We ran PBEsol on HSE06 geometries on Ga on As's site next to Zn on Ga's site in zinc-blende GaAs (F-43m) (charge 0, spin 1/2, about Cs symmetry, nucleus: Zn with 3 As at 2.39 to 2.40 Å, part of the defect, 3.13 Å from the atom with the most spin) (remark: probably depends on the cell's size; the isotropic part lacks core polarization) and found that its a_iso(⁶⁷Zn) is -1.83 MHz and its axial hyperfine parameter b(⁶⁷Zn) (where A∥ = a + 2b) is -0.36 MHz.
When Al on Zn's site next to Cu on Zn's site in wurtzite ZnO (P63mc) (charge +1, spin 1/2, about Cs symmetry, nucleus: Zn with 4 O at 1.97 to 1.99 Å, 3.18 Å from the atom with the most spin, mean of 2 alike) is calculated with DD-PBE0 on HSE06 geometries (remark: the isotropic part lacks core polarization), the a_iso(⁶⁷Zn) is -1.66 MHz and the axial hyperfine parameter b(⁶⁷Zn) (where A∥ = a + 2b) is -0.20 MHz.
We ran HSE06 hybrid DFT on a Ti–Zn defect pair (Ti_Al–Zn_Al) in AlN (charge +1, spin 1/2, about Cs symmetry, nucleus: Zn with 4 N at 1.95 to 2.21 Å, part of the defect, 2.21 Å from the atom with the most spin) (remark: the isotropic part lacks core polarization) and found that its a_iso(⁶⁷Zn) is -57.3 MHz and its axial hyperfine parameter b(⁶⁷Zn) (where A∥ = a + 2b) is 8.79 MHz.
We ran r²SCAN on HSE06 geometries on Zn on the La site in A-type La2O3 (charge -2, spin 1/2, about Cs symmetry, nucleus: Zn with 3 O at 2.13 to 2.14 Å, part of the defect and with the most spin) (remark: this charge is never the stable one; the isotropic part lacks core polarization) and found that its a_iso(⁶⁷Zn) is 887 MHz and its axial hyperfine parameter b(⁶⁷Zn) (where A∥ = a + 2b) is 9.36 MHz.
When Li on Zn's site next to Zn on Ga's site in InGaZnO4 (P2/m) (Ga and Zn ordered in rows, charge +1, spin 3/2, about C1 symmetry, nucleus: Zn with 5 O at 1.94 to 2.20 Å, part of the defect, 5.18 Å from the atom with the most spin) is calculated with PBEsol on HSE06 geometries (remark: the isotropic part lacks core polarization), the a_iso(⁶⁷Zn) is -9.56 MHz and the axial hyperfine parameter b(⁶⁷Zn) (where A∥ = a + 2b) is 1.95 MHz.
When a Zn–F defect pair (Zn_In–F_i) in bixbyite In2O3 (charge -1, spin 1/2, on the In site with 6 O at a mean 2.18 Å, about C1 symmetry, nucleus: Zn with 6 O at 2.01 to 2.28 Å, part of the defect, 2.01 Å from the atom with the most spin) is calculated with r²SCAN on HSE06 geometries (remark: the isotropic part lacks core polarization), the a_iso(⁶⁷Zn) is -19.5 MHz and the axial hyperfine parameter b(⁶⁷Zn) (where A∥ = a + 2b) is 1.59 MHz.
When Bi on Si's site next to Zn on Si's site in diamond cubic Si (Fd-3m) (charge 0, spin 1/2, about Cs symmetry, nucleus: Zn with 3 Si at 2.33 to 2.44 Å and 1 Bi at 2.66 Å, part of the defect, 2.44 Å from the atom with the most spin) is calculated with DD-PBE0 on HSE06 geometries (remark: probably depends on the cell's size; the isotropic part lacks core polarization), the a_iso(⁶⁷Zn) is -14.1 MHz and the axial hyperfine parameter b(⁶⁷Zn) (where A∥ = a + 2b) is 8.65 MHz.
We ran PBEsol on HSE06 geometries on a Li–Zn defect pair (Li_Ga–Zn_Ga) in beta-Ga2O3 (C2/m, no. 12) (charge 0, spin 1/2, on the Ga site with 4 O at a mean 1.84 Å and the Ga site with 4 O at a mean 1.84 Å, about C1 symmetry, nucleus: Zn with 4 O at 1.87 to 2.13 Å, part of the defect, 3.2 Å from the atom with the most spin) (remark: the isotropic part lacks core polarization) and found that its a_iso(⁶⁷Zn) is -8.88 MHz and its axial hyperfine parameter b(⁶⁷Zn) (where A∥ = a + 2b) is -1.14 MHz.